crystal & space group & case & theory & remark & result \\
\hline
AlN in the flat-layer P6_3/mmc-type hexagonal structure (planarity imposed), with Ca on 8.33% and Ti on 8.33% of cation sites & - & clamped to the wurtzite phase's (0001) plane at 0% biaxial strain, one quasi-random Al40Ca4Ti4N48 cell & r2SCAN+rVV10 & not checked against measurements & energy relative to the wurtzite film 366.7 meV per formula unit \\
reaction CH$_3$CH$_2$I* → CH$_3$CHI* + H* on Ru(0001) precovered with 1.3 DMBD per nm² & - & 1.59 nm² cell, dmbd: 2,3-dimethylbutadiene & harmonic transition-state theory on rev-vdW-DF2 & this method missed its lab check on clean surfaces' barriers; any barrier to entering the layer is left out; only an estimate, as no saddle converged; further bonds break past the saddle & log10 of the reaction probability per collision from the gas (300 °C, if the layer doesn't block it) -3.1 \\
hexafluoroacetylacetone (enol) adsorbed on fluorinated rutile TiO2(110), with 5.2 terminal F and 5.2 bridging F per nm² & - & coverage 0.87 per nm², intact & RPBE-D3//r2SCAN+rVV10 & not checked against measurements; depends on the slab's thickness; the surface is metastable, as it has a lower form & adsorption energy (negative if bound) -0.36 eV \\
amorphous In-Zn oxide (In:Zn = 1:2) & - & Zn atom (with a share of the trapped electrons; neighbours O at 2.00, 2.08 and 2.24 Å; nearest metal Zn at 2.44 Å; 1.53 Å from the defect) at an O vacancy (charge 0; the missing O was bonded to 3 Zn; nearest metals Zn at 1.5 Å, Zn at 1.7 Å, Zn at 1.7 Å, Zn at 2.9 Å and Zn at 3.2 Å) & LAK on r2SCAN geometries & such values missed their lab check; a learned potential made the glass; the sign means little, as η is near 1 & quadrupole coupling C_Q of ⁶⁷Zn -22.0 MHz; field-gradient asymmetry η 0.94 \\
4H-SiC & P63mc & Be on Si's site next to vanadium (V, which isn't a vacancy) on Si's site, in its lowest form at each charge & DD-r2SCAN & not checked against measurements & lowest principal value of the elastic dipole (positive if it expands the crystal) (charge -2, Fermi level at the valence band top) 2.3 eV; middle principal value of the elastic dipole (positive if it expands the crystal) (charge -2, Fermi level at the valence band top) 4.9 eV; highest principal value of the elastic dipole (positive if it expands the crystal) (charge -2, Fermi level at the valence band top) 6.7 eV \\
atom of oxygen bound to the silicon-terminated (110) face of Mo$_3$Si already covered with 3.0 CO units per square nanometer & - & 1.35 nm² cell & rev-vdW-DF2 & this method missed its lab check on clean surfaces & formation energy (against H2O(g) and H2(g)) -0.76 eV; change in adsorption energy from the clean surface (positive if weaker) -0.09 eV \\
one adsorbed Ge atom on the bare (10$\bar{1}$0) surface of AlN & - & - & HSE06//r2SCAN+rVV10 & the same calculation in r2SCAN+rVV10 missed its lab check on barriers; assumes that the spin changes freely along the path & hopping diffusion barrier in the easiest direction 0.141 eV; hopping diffusion barrier in the second easiest direction 1.624 eV \\
Pca21 HfO$_2$ with Se replacing 6.25% of the anions & - & stress-free, Hf32O60Se4 cell & DFT (PBEsol) & not checked against measurements & mean optical permittivity 5.82 \\
adlayer of acac on Al/Cu-terminated η2-CuAl(001) (axes b < c < a) & - & 1.48 nm² cell, acac: acetylacetonate & rev-vdW-DF2 & - & work function (0.7 per nm²) 3.45 eV; mean Bader charge per adsorbate (0.7 per nm²) -1.04 e; work function (1.4 per nm²) 3.06 eV; mean Bader charge per adsorbate (1.4 per nm²) -1.07 e; work function (2.0 per nm²) 2.83 eV; mean Bader charge per adsorbate (2.0 per nm²) -1.10 e \\
amorphous InGaZnO_x (In/Ga/Zn molar ratio 4/1/1) & - & In atom (bonded to 5 O; 3.77 Å from the defect) at an O vacancy with one H 2.9 Å away (charge -1; as H on metal; the missing O was bonded to 3 In and 1 Zn; the metals nearest to the vacant site are In at 1.9 Å, In at 2.1 Å, Zn at 2.2 Å, In at 2.2 Å and In at 3.6 Å) & HSE06 on r2SCAN geometries & such values missed their lab check, which had only other elements; a learned potential made the glass; it may ionize in a larger cell; metals trap two of the electrons, and in HSE06 such forms are almost never as stable as charge +1; the sign means little, as η is near 1 & quadrupole coupling C_Q of ¹¹⁵In -192 MHz \\
aqueous-phase oxidation of Si(GeH$_3$)(OH)$_2$-GeH$_3$ (a model cluster for SiGe) with H$_2$O$_2$ at the Si-Ge bond & - & 4 further explicit waters, etchant at 1 mol/L, multistep oxidation & ωB97M-V/C-PCM//B3LYP-D4 & this method missed its lab check & Gibbs energy of the reactant complex relative to the separated reactants (25 °C) 14.3 kJ/mol; Gibbs energy of the first transition state relative to the separated reactants (Si-O forms and H transfer, 25 °C) 70.1 kJ/mol; Gibbs energy of the intermediate relative to the separated reactants (adduct, 25 °C) 67.7 kJ/mol; Gibbs energy of the second transition state relative to the separated reactants (Ge-O forms, Si-Ge breaks, O-O breaks and 2 H transfers, 25 °C) 83.3 kJ/mol; Gibbs energy of the product complex relative to the separated reactants (25 °C) -455.7 kJ/mol \\
stepped V(110) surface with a single Bi adatom at a close-packed step & - & - & RPBE & the same calculation in r2SCAN+rVV10 missed its lab check on barriers; the adatom is metastable, as it's lower once it enters or rearranges the surface; the program warned about an electronic state & barrier for descending the step by exchange, from its upper edge 0.362 eV; Ehrlich-Schwoebel barrier by exchange (descent saddle less terrace saddle) 0.309 eV \\